We ran r2SCANh on Sr4Mg4Co3SnP8O32 (P1, #1) and found that its formation enthalpy is -2.67 eV/atom.

We ran r²SCAN on Ta (Pm-3m, #221) (no spin) and found that its formation enthalpy is 0.06 eV/atom.